Computed values

r2SCAN+rVV10 gives bis(ethylcyclopentadienyl)ruthenium adsorbed on a full inhibitor layer of aniline (bound by aniline + OH* → C6H6N* + H2O; 4.6 per nm²) on hydroxyl-covered (-111) face of monoclinic-phase HfO₂ with 2.3 singly coordinated and 2.3 bridging OH species per nm² (1.31 nm² cell) (remark: not checked against measurements) an energy of molecular adsorption, with negative values meaning bound of -0.63 eV.
optB88-vdW//r2SCAN+rVV10 gives the reaction Ru(tmm)(CO)3 → C7H5O3Ru* + H* (by C-H scission, on the surface's metal atoms; Ru(tmm)(CO)3 = tricarbonyl(trimethylenemethane)ruthenium) on W(110) surface covered by half a monolayer of oxygen on triply coordinated sites in a (2×1) pattern (1.13 nm² cell) (remark: r2SCAN+rVV10 missed its lab check on barriers; a structure isn't fully relaxed; the saddle may be that of another motion) a saddle-point energy relative to the isolated reactants of 0.09 eV.
optB88-vdW//r2SCAN+rVV10 predicts that the reaction O-H* + MoO2(acac)2 → O-MoO2(acac)* + Hacac (MoO2(acac)2 = bis(acetylacetonato)dioxomolybdenum) on TiN(111), with a full layer of O in the places of the next N, and H on one O in three (1.62 nm² cell) (remark: not checked against measurements; other bonds change too) has a reaction energy between isolated reactants and isolated products of -0.12 eV.
optB88-vdW//r2SCAN+rVV10 gives an inhibitor layer of (dimethylamino)trimethylsilane (bound by SiMe3(NMe2) + H* → SiC3H9* + C2H7N) on Si0.5Ge0.5(100), with OH on each dimer's Si and H on its Ge, on alternate sides of the row (1.22 nm² cell) (remark: r2SCAN+rVV10 missed its lab check on layers' densities and losses) a number of molecules per unit area at saturation (until sites run out or further molecules gain over 0.5 eV less than the first) of 3.3 molecules per nm².
optB88-vdW//r2SCAN+rVV10 predicts that the reaction O-H* + MoOCl4 → O-MoOCl3* + HCl on a-InGaZnO₄ with a surface OH coverage of 6.9 per nm² (1.16 nm² cell) (remark: r2SCAN+rVV10 missed its lab check on barriers; a higher saddle may lie on the way; an unconfirmed saddle; one patch of a glass that a learned potential made; the slab has a lower form) has a saddle-point energy relative to the isolated reactants of -0.72 eV.
r2SCAN+rVV10 gives the reaction C8H20NSi* → CH2* + C7H18NSi* at a full inhibitor layer of butyl(dimethylamino)dimethylsilane (bound by SiMe2(nBu)(NMe2) → SiC8H20N* + ½ H2; 1.3 per nm²) on Cu (111), bare (1.48 nm² cell) (remark: an unconfirmed saddle; other bonds change too; the saddle may be that of another motion) a Si–C separation at the saddle point for the bond that breaks of 3.07 Å and a lower bound on the saddle-point imaginary frequency of 40 cm⁻¹.
transition-state theory on HSE06-D3(BJ)//r2SCAN+rVV10 gives HfCl4 adsorbed on β-Si₃N₄(0001) (surface coverage per nm²: 6.0 Cl, 6.0 NH) (1.50 nm² cell) (remark: not checked against measurements) a log10(k_des/s⁻¹) for molecular desorption at 150 °C of 11.9 and a log10(k_des/s⁻¹) for molecular desorption at 250 °C of 12.7.
r2SCAN+rVV10 gives the reaction C5H7O2* + H2O → Hacac + OH* at a full inhibitor layer of acetylacetone (enol) (bound by Hacac → C5H7O2* + ½ H2; 2.7 per nm²) on Co (0001), bare (1.47 nm² cell) (remark: this method missed its lab check on layers' densities and losses) a reaction energy from the separated reactants to the adsorbed products of 0.27 eV, a reaction energy between isolated reactants and isolated products of 0.77 eV and an E_des of the gaseous product of 0.50 eV.
rev-vdW-DF2//r2SCAN+rVV10 gives the reaction Ru(cymene)(chd·H)* + H2 → RuH(cymene)* + chd·H2 on hydroxylated monoclinic ZrO2(-111), with 4.5 bridging OH per nm², carrying the product of O-H* + Ru(cymene)(chd) → O-Ru(cymene)(chd·H)* (1.33 nm² cell) (remark: not checked against measurements) a reaction energy from the separated reactants to the adsorbed products of 0.57 eV, a reaction energy between isolated reactants and isolated products of 1.47 eV and an E_des of the gaseous product of 0.90 eV.
transition-state theory on HSE06-D3(BJ)//r2SCAN+rVV10 gives the reaction O-H* + Ru(tmm)(CO)3 → O-Ru(CO)3(tmm·H)* (Ru(tmm)(CO)3 = tricarbonyl(trimethylenemethane)ruthenium) on hydroxylated rutile-type SnO₂(110) with 4.7 μ1-OH and 4.7 μ2-OH per nm² (1.29 nm² cell, gas at 10 Pa) (remark: r2SCAN+rVV10 missed its lab check on sticking probabilities; a lower path may exist; other bonds change too; sensitive to the slab's thickness; the product can fall back, so it assumes a further step that takes 1 s) a log10(r_net / s⁻¹) per site at 150 °C, competing reactions neglected of -11.4, a log10(r_net / s⁻¹) per site at 250 °C, competing reactions neglected of -11.8, a log10(r_net / s⁻¹) per site at 350 °C, competing reactions neglected of -12.2 and a log10(r_net / s⁻¹) per site at 450 °C, competing reactions neglected of -12.4.
transition-state theory on rev-vdW-DF2//r2SCAN+rVV10 gives the reaction MoCl5 → MoCl4* + Cl* at a full inhibitor layer of ethanol (bound by EtOH + OH* → C2H5O* + H2O; 3.4 per nm²), less one molecule per cell, on amorphous WO3 with 4.1 OH per nm² (a model of tungsten's native oxide) (1.46 nm² cell, gas at 10 Pa) (remark: not checked against measurements; a lower path may exist; one patch of a glass that a learned potential made; the top may be a constrained point on the way into the layer; with estimated vibrations) a lg(k/s⁻¹) for the reaction starting from the adsorbed state, 400 °C of 9.9.
transition-state theory on optB88-vdW//r2SCAN+rVV10 predicts that the reaction Mo(NMe2)3* + H2 → MoH(NMe2)2* + HNMe2 on amorphous MoO3 with 4.1 OH per nm² (a model of molybdenum's native oxide), carrying the product of O-H* + Mo(NMe2)4 → O-Mo(NMe2)3* + HNMe2 (1.46 nm² cell, gas at 10 Pa) (remark: not checked against measurements; a spin crossing wasn't calculated; includes a rearrangement of the surface; its electronic state is in doubt; one patch of a glass that a learned potential made; the precursor's own reaction is doubtful) has an Arrhenius activation energy E_a with the adsorbed state as initial state, T = 250 °C of 1.01 eV and a lg(k/s⁻¹) for the reaction starting from the adsorbed state, 250 °C of 2.6.